P substituting for Cu at the coincidence interface of Al-terminated θ-CuAl2(001) with TiN(001), solute at its lowest-energy site, one per 0.72 nm², with TiN strained 0.3% and 0.3% to fit a 1:4 surface-cell match at 0° rotation | DFT-r2SCAN (remark: an idealized interface, with no sites tried inside the TiN) | r_min(P–Al) measured from the solute 2.37 Å | r_min(P–Ti) measured from the solute 2.80 Å | r_min(P–Cu) measured from the solute 2.87 Å | r_min(P–N) measured from the solute 3.11 Å | Bader partial charge of the P impurity atom -2.20 e | Voronoi volume VV of solute P 15.8 Å³
Σ5 (310)[001] symmetric tilt CSL boundary in L1₂ Al3Sc with Al substituted by P, most energetically favourable site, 1 impurity atom per 1.06 nm² | DFT-r2SCAN | r_min(P–Al) measured from the solute 2.38 Å | r_min(P–Sc) measured from the solute 2.62 Å | Voronoi volume VV of solute P 16.0 Å³